Simulation summary

Mg5SrSe2S4 (#5) was studied in ωB97X (remark: doubtful: it includes the strain energy of another functional's geometry), where its mixing enthalpy with respect to C2/m SrMg5Se6 and C2/m SrMg5S6 equals 12.40 meV atom⁻¹.